DFT results

Q: What does PBEsol give for NiRb2BrCl2I [Amm2]?
A: The E_f is -1.28 eV per atom.

Task: estimate the PBEsol result for güggenite (Cu2MgO3).
Answer: E_f -1.32 eV per atom

Task: estimate the r²SCAN result for CuCoNi4Ru2 [C222] (remark: doubtful: it includes the strain energy of another functional's geometry).
Answer: E_f 0.21 eV per atom

Task: estimate the WC result for Cu2Si2PBi3 [C2] (remark: doubtful: it includes the strain energy of another functional's geometry).
Answer: E_f 0.29 eV per atom

Q: What does PBEsol give for ZnRh7 [Fm-3m]?
A: The E_f is -0.08 eV per atom.

Q: What does SevenNet-l3i5 (machine-learned potential) give for PdAl6 [P4/mmm]?
A: The E_f is -0.26 eV per atom.

Q: What does r²SCAN give for Au2KPSe4 [I222]?
A: The E_f is -0.43 eV per atom.

Q: What does MACE-MPA-0 (machine-learned potential) give for ZnPb5Se3Te3 [P3m1]?
A: The E_f is -0.44 eV per atom.

Q: What does r²SCAN give for Fe3ScSr2O9 [P-3m1]?
A: The E_f is -2.27 eV per atom.

Q: What does LDA give for AgNi6Au [P4/mmm] (remark: doubtful: it includes the strain energy of another functional's geometry)?
A: The E_f is 0.18 eV per atom.

Task: estimate the r²SCAN result for HgPb3Te4 [P4/mmm].
Answer: E_f -0.36 eV per atom

Task: estimate the TM result for HgCd2MgSe4 [P3m1].
Answer: E_f -0.60 eV per atom